First-principles data

Experiment gives SnCu3 (Pmmn) a formation enthalpy of -32.8 kJ/mol, or -0.085 eV/atom (orthorhombic Cu3Ti type). We ran PET-OMat-S (machine-learned potential) on epsilon-SnCu3 [No. 59] and found that its formation energy per atom is 0.0 eV per atom.